Simulation summary

| Compound | Case | Method | Remark | Result |
|---|---|---|---|---|
| polar o-phase of Hf0.5Zr0.5O2 (Pca2₁) | (101) film, -2% biaxial strain, Hf16Zr16O64 SQS cell, single domain, axis 1 = long axis, axis 3 ∥ P (fluorite reference) | PBEsol | not checked against measurements | piezoelectric tensor component e33 -1.74 C/m²; piezoelectric tensor component e31 -1.42 C/m²; piezoelectric tensor component e32 -1.93 C/m²; piezoelectric tensor component e15 -0.24 C/m²; piezoelectric tensor component e24 0.70 C/m² |
| polar orthorhombic (Pca21) HfO2 with N on 3.12% of the anion sites and compensating vacancies on 1.56% of the O sites | monodomain (111) film under 0% biaxial epitaxial strain, Hf32O61N2 cell, long axis along 1, polarization (relative to fluorite) along 3 | r2SCAN | not checked against measurements | piezoelectric tensor component e33 -1.02 C/m²; piezoelectric tensor component e31 -1.64 C/m²; piezoelectric tensor component e32 -1.31 C/m²; piezoelectric tensor component e15 -0.25 C/m²; piezoelectric tensor component e24 0.59 C/m² |
| Hf0.5Zr0.5O2 (Pca2₁) doped with Si at 6.25% of the cation sublattice | stress-free, one Hf15Zr15Si2O64 SQS, monodomain, 1 = long axis, 3 = polarization direction with fluorite as the nonpolar reference | r²SCAN+rVV10 | not checked against measurements | piezoelectric tensor component e33 -1.78 C/m²; piezoelectric tensor component e31 -2.07 C/m²; piezoelectric tensor component e32 -1.57 C/m²; piezoelectric tensor component e15 -0.41 C/m²; piezoelectric tensor component e24 0.71 C/m² |
| wurtzite Al0.75Sc0.25N co-doped with 4.17% C and 4.17% O on the anion sublattice | zero stress, one Al36Sc12C2N44O2 special quasirandom structure (SQS), single-domain | r2SCAN | not checked against measurements | piezoelectric tensor component e33 2.42 C/m²; piezoelectric tensor component e31 -0.79 C/m²; piezoelectric tensor component e15 -0.24 C/m²; piezoelectric modulus e31,f of a laterally clamped film -2.04 C/m² |
| wurtzite AlN with Zn on 16.7% of the cation sites and Si on 16.7% of the cation sites | (0001) film at +1% biaxial strain, one quasi-random Al32Zn8Si8N48 cell, single domain | r2SCAN | not checked against measurements | piezoelectric tensor component e33 1.31 C/m²; piezoelectric tensor component e31 -0.42 C/m²; piezoelectric tensor component e15 -0.23 C/m²; piezoelectric modulus e31,f of a laterally clamped film -0.79 C/m² |
| Pca2₁ Hf0.5Zr0.5O2 with 12.5% Tb on cation sites, compensated by vacancies on 3.12% of O sites | stress-free, one Hf14Zr14Tb4O62 SQS, monodomain, 1 = long axis, 3 = polarization direction with fluorite as the nonpolar reference | r²SCAN+rVV10 | not checked against measurements; functionals disagree widely | piezoelectric tensor component e33 -0.80 C/m² |
| Al0.67Sc0.33N (wurtzite), Lu content 2.08% of cation sites | zero stress, one Al31Sc16LuN48 special quasirandom structure (SQS), single-domain | LDA | not checked against measurements | piezoelectric tensor component e33 2.90 C/m²; piezoelectric tensor component e31 -0.81 C/m²; piezoelectric tensor component e15 -0.25 C/m²; piezoelectric modulus e31,f of a laterally clamped film -3.09 C/m² |
| polar o-phase of HfO2 (Pca2₁) | single-domain (111) epitaxial film at +2% in-plane biaxial strain, 1 ∥ long axis, 3 ∥ polarization defined relative to the fluorite phase | r²SCAN+rVV10 | not checked against measurements | piezoelectric tensor component e33 -1.41 C/m²; piezoelectric tensor component e31 -2.45 C/m²; piezoelectric tensor component e32 -1.63 C/m²; piezoelectric tensor component e15 -0.43 C/m²; piezoelectric tensor component e24 0.63 C/m² |
| wurtzite AlN with Ge on 6.25% of the cation sites and compensating vacancies on 2.08% of the cation sites | stress-free, one quasi-random Al44Ge3N48 cell, single domain | r2SCAN | not checked against measurements | piezoelectric tensor component e33 1.51 C/m²; piezoelectric tensor component e31 -0.62 C/m²; piezoelectric tensor component e15 -0.30 C/m²; piezoelectric modulus e31,f of a laterally clamped film -1.04 C/m² |
| wurtzite Al0.75Sc0.25N co-doped with Ca (2.08% of cation sites) and Si (2.08% of cation sites) | zero stress, one Al34Sc12SiCaN48 special quasirandom structure (SQS), single-domain | PBEsol | not checked against measurements | piezoelectric tensor component e33 2.26 C/m²; piezoelectric tensor component e31 -0.71 C/m²; piezoelectric tensor component e15 -0.31 C/m²; piezoelectric modulus e31,f of a laterally clamped film -1.96 C/m² |
| wurtzite AlN co-doped with Li (4.17% of cation sites) and Hf (8.33% of cation sites) | zero stress, one Al42Hf4Li2N48 special quasirandom structure (SQS), single-domain | PBEsol | not checked against measurements | piezoelectric tensor component e33 1.91 C/m²; piezoelectric tensor component e31 -0.67 C/m²; piezoelectric tensor component e15 -0.33 C/m²; piezoelectric modulus e31,f of a laterally clamped film -1.44 C/m² |
| ZnO (wurtzite), Sr content 8.33% of cation sites | zero stress, one Zn44Sr4O48 special quasirandom structure (SQS), single-domain | r²SCAN+rVV10 | not checked against measurements | piezoelectric tensor component e33 1.37 C/m²; piezoelectric tensor component e31 -0.65 C/m²; piezoelectric tensor component e15 -0.51 C/m²; piezoelectric modulus e31,f of a laterally clamped film -1.44 C/m² |